When Sc4AlAs (space group I422) is calculated with DFT (r2SCAN), the site magnetic moment (max.) is 0.22 μ_B, the spontaneous magnetization is 0.00 T, the modulus of the electron spin polarization P(E_F) is 0.0 % and the magnetic energy difference ΔE = E_other − E_FM (lowest-energy other order) is -7 meV per magnetic atom.
We ran DFT (r2SCAN) on NaLiCu2O2 (space group Imm2) and found that its calculated E_g^dir is 1.85 eV.
When Ra2RuBr6 (space group Fm-3m) is calculated with hybrid DFT (HSE06), the calculated band gap is 2.8 eV.
We ran DFT (r2SCAN) on Fe7Pd5 (space group P4/mmm) and found that its ΔE_f is -0.1 eV atom⁻¹.
We ran DFT (r2SCAN) on MnRh (space group Pnma) and found that its site magnetic moment (max.) is 3.77 μ_B, its spontaneous magnetization is 0.00 T, its modulus of the electron spin polarization P(E_F) is 0.0 % and its magnetic energy difference ΔE = E_other − E_FM (lowest-energy other order) is -249 meV per magnetic atom. Experimentally, MnRh (tetragonal CuAu (L1_0) type, P4/mmm) has an ordered moment of 2.3 μB (for Mn, 77 K, neutron diffraction).
We ran DFT (r2SCAN) on K2PdBr3F3 (space group R3m) and found that its high-frequency dielectric constant ε_∞ (r2SCAN) is 3.23.
When CsAs (space group P21/c) is calculated with r²SCAN+rVV10, the magnetic moment is 0.0 μB/atom.
We ran DFT (r2SCAN) on RbMoS2 (space group R-3m) and found that its average volume per atom is 23 Å3/atom.
When Sc2NiB2 (space group Immm) is calculated with DFT (r2SCAN), the average volume per atom is 12 Å3/atom.
When Fe3Ni (space group R-3m) (transition: Curie) is calculated with r²SCAN linear response, the θ_CW (linear response) is 2266 K and the spin-wave bandwidth (linear response) is 677 meV.
When BaZr(BO3)2 (space group R-3) is calculated with DFT (r2SCAN), the shear modulus G is 40.9 GPa and the elastic modulus (E) is 108 GPa.
When CdMoO3(SO4) (space group P21) is calculated with DFT (r2SCAN), the ΔE_f is -1.7 eV atom⁻¹.
We ran r²SCAN+U on NiRuOF7 (space group C2/m) and found that its calculated E_g^dir is 0.42 eV.
When Y3Os8B6 (space group Fmmm) is calculated with DFT (r2SCAN), the average volume per atom is 14 Å3/atom.
We ran r²SCAN+rVV10 on NaNi3BiS2 (space group R-3m) and found that its average volume per atom is 18 Å3/atom.
When KYS2 (space group R-3m) is calculated with r²SCAN+rVV10, the ΔE_f is -2.2 eV atom⁻¹.
When Tl2ZnSiTe4 (space group I-42m) is calculated with hybrid DFT (HSE06), the calculated E_g^dir is 1.00 eV.
When Cs2LuAlO4 (space group P2_1) is calculated with DD-r²SCANH with spin-orbit coupling, the DD-r²SCANH E_g(min. direct) − E_g(fundamental) is 0.00 eV.
We ran r²SCAN+rVV10 on Rb2KCdCl5 (space group Pmm2) and found that its calculated E_g^dir is 4.02 eV.
We ran hybrid DFT (HSE06) on AgMnCl3 (space group R3c) and found that its calculated E_g^dir is 4.45 eV.
When CsIrSe2 (space group R-3m) is calculated with DFT (r2SCAN), the ΔE_f is -0.7 eV atom⁻¹.
When Bi2VO5 (space group Imm2) is calculated with r²SCAN+U, the mass density is 7.89 g/cm^3.
We ran hybrid DFT (HSE06) on Zn4MnO2N3 (space group P1) and found that its calculated band gap is 1.7 eV.
When Sr2NiN2 (space group I4/mmm) is calculated with DFT (r2SCAN), the mass density is 4.79 g/cm^3, the signed distance to the hull of all other phases (positive above) is -75 meV atom⁻¹ and the atomisation energy per atom is 4.29 eV atom⁻¹.